First-principles data

## TiI adsorbed on Al-terminated Al3Ti(110) precovered with 10.7 C per nm², 1.4 nm² cell
RPBE//rev-vdW-DF2 results
remark: the same calculation in rev-vdW-DF2 missed its lab check on clean surfaces; the surface itself rearranges; the layer has a lower arrangement that the search missed; may include a further rebuilding of the surface
E<sub>form</sub> (ref. Ti(s), HI(g), H<sub>2</sub>(g)): -3.58 eV

## α-As<sub>2</sub>Se<sub>3</sub>, Au<sub>As</sub> center, Wyckoff position 4e, coordinated by 3 Se at 2.43 Å on average
HSE06 results
r<sub>min</sub>(Au–Se), charge state q = +2: 2.45 angstrom
off-center displacement of Au (charge state +2): 1.64 angstrom
r<sub>min</sub>(Au–Se), charge state q = 0: 2.41 angstrom
off-center displacement of Au (charge state 0): 1.02 angstrom
r<sub>min</sub>(Au–Se), charge state q = -1: 2.43 angstrom
off-center displacement of Au (charge state -1): 1.02 angstrom

## zinc-blende ZnS (space group F-43m), N on S's site, net spin 1 μB at charge +2 and 0 μB at charge +1
r2SCAN results
remark: it has rearranged away from the named sites; one charge would lose its carrier to a band; this method missed its lab check
(2+/+) CTL above the VBM: -0.35 eV
(2+/+) CTL below the CBM: 3.06 eV

## monoclinic ZrO<sub>2</sub> (space group P2<sub>1</sub>/c), C<sub>O</sub>–Si<sub>Zr</sub>, charge +3, spin 1/2, on the O site with 3 Zr at a mean 2.09 Å, about C1 symmetry, nucleus: Si with 4 O at 1.71 to 1.84 Å and 1 C at 1.85 Å, part of the defect, 1.85 Å from the atom with the most spin
DD-PBE0 on HSE06 geometries results
remark: the isotropic part lacks core polarization
A<sub>iso</sub>(²⁹Si): -56.1 MHz
²⁹Si anisotropic HFCC A<sub>aniso</sub> (A∥ = A<sub>iso</sub> + 2A_aniso): -5.46 MHz